DFT results

FeSnPb [Ima2], on the lattice of RuSnPb
functional: r2SCAN
density of states within about 0.2 eV of the Fermi level: 0.568 states/eV per atom
spin polarisation near the Fermi level: -33.26 %
largest spin moment on one atom: 2.602 μB

Mg$_2$Pt$_3$Si [R$\bar{3}$m], in the Mg$_2$Ni$_3$Si lattice
functional: r2SCAN
density of states within about 0.2 eV of the Fermi level: 0.245 states/eV per atom